First-principles data

| Formula | Symmetry | System | Theory | Result |
|---|---|---|---|---|
| TaNb2Mo5 | I4/mmm | ε_biax = -1.5% in the (001) plane, all other strains zero | rev-vdW-DF2 | electronic density of states near the Fermi level (within about 0.2 eV) 0.530 states/eV per atom; energy relative to the unstrained structure 13.32 meV per atom; direction-averaged in-plane stress σip (positive for tension) -8.930 GPa |
| NbN | Cm | - | MGGAC | electronic density of states near the Fermi level (within about 0.2 eV) 0.301 states/eV per atom; ⟨vF⟩ 2.798 10⁵ m/s |